With r2SCAN meta-GGA, we obtain for CdInSbTe (R3m) a volumetric mass density of 5.61 g/cm³, a signed distance to the hull of all other phases (positive above) of 18 meV atom⁻¹ and an energy of cohesion of 2.46 eV/atom.
Calculations on La₄O₄Se₂S (Amm2) with r2SCAN meta-GGA yield a volumetric mass density of 5.90 g/cm³, a signed distance to the hull of all other phases (positive above) of 2 meV atom⁻¹ and an energy of cohesion of 6.33 eV/atom.
With r2SCAN meta-GGA, we obtain for Zr3Cu2Zn (Fd-3m) a volumetric mass density of 7.43 g/cm³, a signed distance to the hull of all other phases (positive above) of 57 meV atom⁻¹, an energy of cohesion of 4.54 eV/atom and a N(EF) of 1.02 per eV per atom.
With r2SCAN meta-GGA, we obtain for Ca₃SnTe₄ (R3̄m) a volumetric mass density of 4.76 g/cm³, a signed distance to the hull of all other phases (positive above) of 25 meV atom⁻¹ and an energy of cohesion of 3.81 eV/atom.
With r2SCAN meta-GGA, we obtain for Ga₃AlN₄ (Pm) a volumetric mass density of 5.45 g/cm³, a signed distance to the hull of all other phases (positive above) of 4 meV atom⁻¹ and an energy of cohesion of 4.80 eV/atom.
With r2SCAN meta-GGA, we obtain for HfTi5N6 (C2/m) a volumetric mass density of 7.03 g/cm³, a signed distance to the hull of all other phases (positive above) of 21 meV atom⁻¹, an energy of cohesion of 6.79 eV/atom and a N(EF) of 0.41 per eV per atom.
With r2SCAN+rVV10, we obtain for NdP₃O₉ (C222₁) a volumetric mass density of 3.66 g/cm³ and a signed distance to the hull of all other phases (positive above) of -5 meV atom⁻¹.
With r2SCAN meta-GGA, we obtain for TbCo₄Ga (Cmmm) a volumetric mass density of 8.87 g/cm³, a signed distance to the hull of all other phases (positive above) of 12 meV atom⁻¹ and a N(EF) of 0.51 per eV per atom.
Calculations on LaHfRh (Pnma) with r2SCAN+rVV10 yield a volumetric mass density of 9.93 g/cm³, a signed distance to the hull of all other phases (positive above) of 88 meV atom⁻¹, an energy of cohesion of 6.12 eV/atom and a N(EF) of 1.14 per eV per atom.
Calculations on α-CoV2O6 (C2/m) with r2SCAN+U yield a volumetric mass density of 4.24 g/cm³ and a signed distance to the hull of all other phases (positive above) of -4 meV atom⁻¹.
Calculations on Fe₅GeB₂ (I4/mcm) with r2SCAN meta-GGA yield a volumetric mass density of 7.55 g/cm³, a signed distance to the hull of all other phases (positive above) of 37 meV atom⁻¹, an energy of cohesion of 5.11 eV/atom and a N(EF) of 0.47 per eV per atom.
With r2SCAN meta-GGA, we obtain for In₃GaP₄ (P4̄3m) a volumetric mass density of 4.60 g/cm³, a signed distance to the hull of all other phases (positive above) of 19 meV atom⁻¹ and an energy of cohesion of 3.35 eV/atom.
Calculations on ZrCoGe₂ (Cmcm) with r2SCAN+rVV10 yield a volumetric mass density of 7.75 g/cm³, a signed distance to the hull of all other phases (positive above) of 137 meV atom⁻¹, an energy of cohesion of 5.19 eV/atom and a N(EF) of 0.45 per eV per atom.
Calculations on LaNi₃Si₂ (Imma) with r2SCAN meta-GGA yield a volumetric mass density of 7.02 g/cm³, a signed distance to the hull of all other phases (positive above) of 76 meV atom⁻¹, an energy of cohesion of 5.18 eV/atom and a N(EF) of 0.56 per eV per atom.
Calculations on antifluorite Mg2Ge (Fm-3m) with r2SCAN meta-GGA yield a volumetric mass density of 3.12 g/cm³, a signed distance to the hull of all other phases (positive above) of -101 meV atom⁻¹ and an energy of cohesion of 2.79 eV/atom. As measured, it has a density of 3.08 g/cm³ (antifluorite).
With r2SCAN meta-GGA, we obtain for Zr₄NbZn₃ (P4/mmm) a volumetric mass density of 7.16 g/cm³, a signed distance to the hull of all other phases (positive above) of 34 meV atom⁻¹, an energy of cohesion of 4.41 eV/atom and a N(EF) of 0.76 per eV per atom.
With r2SCAN meta-GGA, we obtain for AgHgTeF (Pmma) a volumetric mass density of 7.80 g/cm³, a signed distance to the hull of all other phases (positive above) of 95 meV atom⁻¹ and an energy of cohesion of 2.30 eV/atom.
Calculations on Ta₂MnAl₃ (R3̄m) with r2SCAN meta-GGA yield a volumetric mass density of 9.05 g/cm³, a signed distance to the hull of all other phases (positive above) of -38 meV atom⁻¹, an energy of cohesion of 5.35 eV/atom and a N(EF) of 0.50 per eV per atom.
Calculations on Zr₂Pd₃P₃ (Pnma) with r2SCAN meta-GGA yield a volumetric mass density of 7.56 g/cm³, a signed distance to the hull of all other phases (positive above) of 42 meV atom⁻¹, an energy of cohesion of 5.22 eV/atom and a N(EF) of 0.43 per eV per atom.
With r2SCAN meta-GGA, we obtain for Pd₇Se₂ (P2₁/c) a volumetric mass density of 10.54 g/cm³, a signed distance to the hull of all other phases (positive above) of 17 meV atom⁻¹, an energy of cohesion of 3.92 eV/atom and a N(EF) of 0.47 per eV per atom.
With r2SCAN meta-GGA, we obtain for Ba₆Cd₂Zn (Fmmm) a volumetric mass density of 4.45 g/cm³, a signed distance to the hull of all other phases (positive above) of 3 meV atom⁻¹, an energy of cohesion of 1.98 eV/atom and a N(EF) of 1.06 per eV per atom.
Calculations on Ga₄Sb₃As (I4̄2m) with r2SCAN+rVV10 yield a volumetric mass density of 5.56 g/cm³, a signed distance to the hull of all other phases (positive above) of 15 meV atom⁻¹ and an energy of cohesion of 3.20 eV/atom.
Calculations on Rb₂Ag₂Zn (Immm) with r2SCAN meta-GGA yield a volumetric mass density of 4.80 g/cm³, a signed distance to the hull of all other phases (positive above) of 105 meV atom⁻¹, an energy of cohesion of 1.66 eV/atom and a N(EF) of 0.46 per eV per atom.
Calculations on CrFeAs₂ (Pnnm) with r2SCAN meta-GGA yield a volumetric mass density of 6.66 g/cm³, a signed distance to the hull of all other phases (positive above) of 45 meV atom⁻¹, an energy of cohesion of 3.68 eV/atom and a N(EF) of 0.49 per eV per atom.
Calculations on Nd₂Ta₃Si₄ (P2₁/c) with r2SCAN meta-GGA yield a volumetric mass density of 9.35 g/cm³, a signed distance to the hull of all other phases (positive above) of 32 meV atom⁻¹ and a N(EF) of 0.47 per eV per atom.
With r2SCAN+rVV10, we obtain for SrPd₄Al₈ (I4/mmm) a volumetric mass density of 5.69 g/cm³, a signed distance to the hull of all other phases (positive above) of 26 meV atom⁻¹, an energy of cohesion of 4.49 eV/atom and a N(EF) of 0.25 per eV per atom.
With optB86b-vdW, we obtain for HfBi₂H (R3m) a volumetric mass density of 11.28 g/cm³, a signed distance to the hull of all other phases (positive above) of -14 meV atom⁻¹ and a N(EF) of 0.33 per eV per atom.
Calculations on AuGa (Pnma) with r2SCAN meta-GGA yield a volumetric mass density of 12.48 g/cm³, a signed distance to the hull of all other phases (positive above) of -17 meV atom⁻¹, an energy of cohesion of 3.33 eV/atom and a N(EF) of 0.25 per eV per atom.
Calculations on CuPtF₆ (P1̄) with r2SCAN meta-GGA yield a volumetric mass density of 6.38 g/cm³, a signed distance to the hull of all other phases (positive above) of -69 meV atom⁻¹ and an energy of cohesion of 3.51 eV/atom.
With r2SCAN+U, we obtain for CaNb₄VO₁₂ (P1) a volumetric mass density of 4.72 g/cm³ and a signed distance to the hull of all other phases (positive above) of 74 meV atom⁻¹.
Calculations on TlTeF5 (Pnma) with r2SCAN+rVV10 yield a volumetric mass density of 6.08 g/cm³, a signed distance to the hull of all other phases (positive above) of -86 meV atom⁻¹ and an energy of cohesion of 3.58 eV/atom.
Calculations on Sc₅HfN₄ (C2/m) with r2SCAN meta-GGA yield a volumetric mass density of 5.46 g/cm³, a signed distance to the hull of all other phases (positive above) of 49 meV atom⁻¹, an energy of cohesion of 6.28 eV/atom and a N(EF) of 0.33 per eV per atom.